formula; symmetry; case; functional; remark; result
InHgPSe; R3m; n-type conduction; HSE06+SOC; -; "Seebeck coefficient at 600 K (doping 1e+18 per cm³) -228 μV/K; Seebeck coefficient at 600 K (doping 1e+19 per cm³) -89 μV/K"
LaBi; Fm-3m; electrons; r²SCAN+SOC; The undoped crystal's own electrons and holes change the coefficient by 10 μV/K or more up to 10²⁰ per cm³ at 300 K, up to 10²¹ at 600 K and up to 10²¹ at 900 K, and the second set's often at heavier doping and lower temperature too. Those values hang on the overlap, and on giving electrons and holes the same relaxation time. r2SCAN can close a real gap. HSE06 gives these bands no gap; "Seebeck coefficient at 600 K (doping 1e+18 per cm³) -17 μV/K; Seebeck coefficient at 600 K (doping 1e+19 per cm³) -18 μV/K; Seebeck coefficient at 600 K (doping 1e+20 per cm³) -21 μV/K; Seebeck coefficient at 600 K (doping 1e+21 per cm³) -33 μV/K"
PdZnBi2O6; R3; hole transport; HSE06+SOC; -; "Seebeck coefficient at 600 K (doping 1e+18 per cm³) 761 μV/K; Seebeck coefficient at 600 K (doping 1e+19 per cm³) 563 μV/K; Seebeck coefficient at 600 K (doping 1e+20 per cm³) 367 μV/K; Seebeck coefficient at 600 K (doping 1e+21 per cm³) 185 μV/K"
rhombohedral scandium fluoride; R-3c; n-type conduction; r²SCAN+SOC; -; "Seebeck coefficient at 600 K (doping 1e+18 per cm³) -824 μV/K; Seebeck coefficient at 600 K (doping 1e+19 per cm³) -625 μV/K; Seebeck coefficient at 600 K (doping 1e+20 per cm³) -427 μV/K; Seebeck coefficient at 600 K (doping 1e+21 per cm³) -230 μV/K"
lithium hydrogen tartrate; P21; hole transport; HSE06+SOC; The holes are so heavy that they may hop rather than move in bands, which the calculation assumes; "Seebeck coefficient at 600 K (doping 1e+18 per cm³) 824 μV/K; Seebeck coefficient at 600 K (doping 1e+19 per cm³) 626 μV/K; Seebeck coefficient at 600 K (doping 1e+20 per cm³) 427 μV/K; Seebeck coefficient at 600 K (doping 1e+21 per cm³) 225 μV/K"
lanthanum oxide; R-3c; hole transport; HSE06+SOC; -; "Seebeck coefficient at 600 K (doping 1e+18 per cm³) 801 μV/K; Seebeck coefficient at 600 K (doping 1e+19 per cm³) 602 μV/K; Seebeck coefficient at 600 K (doping 1e+20 per cm³) 404 μV/K; Seebeck coefficient at 600 K (doping 1e+21 per cm³) 209 μV/K"
GaIn3F6; Fmmm; n-type conduction; HSE06+SOC; -; "Seebeck coefficient at 600 K (doping 1e+18 per cm³) -630 μV/K; Seebeck coefficient at 600 K (doping 1e+19 per cm³) -433 μV/K; Seebeck coefficient at 600 K (doping 1e+20 per cm³) -243 μV/K; Seebeck coefficient at 600 K (doping 1e+21 per cm³) -83 μV/K"
Zn3CaO4; Amm2; n-type conduction; HSE06+SOC; -; "Seebeck coefficient at 600 K (doping 1e+18 per cm³) -424 μV/K; Seebeck coefficient at 600 K (doping 1e+19 per cm³) -232 μV/K; Seebeck coefficient at 600 K (doping 1e+20 per cm³) -81 μV/K"